Computed values

Crystal & Space group & System & Functional & Remark & Result \\
\hline
KS$_2$Sm (11$\bar{2}$0) surface & R$\bar{3}$m & 4.1-Å-thick slab & v2-sregTM & - & largest single-site spin moment (m$_{max}$) 5.045 Bohr magnetons \\
Ga$_4$PdRh$_2$Y & R$\bar{3}$m & V$_{\mathrm{Ga}}^{0}$ center (10-fold site), cell size N$_{atoms}$ = 32 & PBEsol & - & N(E) within ~0.4 eV of E$_F$ 0.427 states/eV per atom \\
Ag$_5$Al$_3$ & R3m & Si$_{\mathrm{Al}}$ center (site 1 of 3), 1 in every 12 substituted & PBEsol & - & energy of substitution 0.34 eV \\
Nb$_2$O$_3$ (0001) surface & R$\bar{3}$ & 9.6-Å-thick slab & vdW-DF3-opt2 & doubtful: it includes the strain energy of another functional's geometry & E$_{surf}$ 1.93 J m-2 \\
BaNb$_4$O$_{12}$Sr & P2/m & - & PBEsol & - & E$_{form}$ -2.94 eV per atom \\
Ag2AuSn & Cmcm & - & HSE06 & - & mean atomic volume 19.6 Å^3/atom \\
MgY2Ga2 & P4/mbm & neutral Y-on-Ga antisite, 30-atom cell, from the pure elements & PET-OMat-S (machine-learned potential) & - & ΔE$_f$ 2.41 eV \\
Ni$_2$Sb$_2$Y (100) surface & P4/nmm & 4.4-Å-thick slab & r2SCAN & - & N(E) within ~0.2 eV of E$_F$ 0.589 states/eV per atom \\
Ca$_2$InZn$_3$ (010) surface & Cm & 9.1-Å-thick slab & HSEsol & - & work function Φ 3.64 eV \\
ZnNbF6 & R-3 & neutral F interstitial, 32-atom cell & HSE06 & doubtful: the average over energy may be far from the value at the Fermi level itself, and can even change the other way & N(E) within ~0.4 eV of E$_F$ 0.364 states/eV per atom \\
SrLaTi2O6 & Pmn21 & neutral Sr-on-La antisite, 40-atom cell & vdW-DF & - & N(E) within ~0.4 eV of E$_F$ 0.253 states/eV per atom \\
BNaO$_4$Ti (100) surface & I$\bar{4}$ & 12.3-Å-thick slab & r2SCAN & - & E$_{surf}$ 1.90 J m-2 \\
RbNa2NiO2 & I4/mmm & (100) surface, 6.9 Å film & r2SCAN & - & nearest-neighbor distance averaged over all atoms 2.154 Å; vertical distance between the film's topmost and bottommost nuclei 4.872 Å; minimum atomic pair distance r$_{min}$ 1.757 Å \\
AsCaCu (10$\bar{1}$0) surface & P$\bar{6}$2m & 11.7-Å-thick slab & HSE06 & - & computed minimum vertical band gap 0.439 eV \\
Al$_2$In$_2$PSb$_3$ & Cm & - & r²SCAN+D3(BJ)-ATM+SOC & - & computed E$_g$ 0.47 eV \\
Ge$_{15}$Sn & Cm & Sn$_{\mathrm{Ge}}^{0}$ center (site 14 of 15), Sn-rich environment, 48 atoms per supercell & PBEsol & doubtful: it relaxed to a cell whose proportions differ from the given one's by over 8% & ΔE$_f$ 0.20 eV \\